Simulation summary

Compound	Symmetry	System	Functional	Remark	Cleavage energy [J m-2]
OsO2Cl2	I4/mmm	sheet, 3 layers	r2SCAN+D3(BJ)	doubtful	0.3